zinc-blende GaP, sulfur at the phosphorus position next to nitrogen at the phosphorus position (SP–NP), charge +1, Cs symmetry, atom: the defect's N, with 4 Ga as neighbours
functional: DFT (r2SCAN)
largest principal self-force constant with all other atoms frozen: 12.5 eV/Å²
on-site force constant along the intermediate principal axis (all other atoms fixed): 11.0 eV/Å²
on-site force constant along the softest direction (all other atoms fixed): 10.2 eV/Å²

zinc-blende ZnS (space group F-43m), Cl on S's site next to interstitial H, charge 0, C2v symmetry, atom: the defect's H, with 2 Zn as neighbours
functional: DFT (r2SCAN)
largest principal self-force constant with all other atoms frozen: 9.88 eV/Å²
on-site force constant along the intermediate principal axis (all other atoms fixed): 2.80 eV/Å²
on-site force constant along the softest direction (all other atoms fixed): 1.77 eV/Å²
EZP(H) − EZP(D) in the harmonic approximation: 57 meV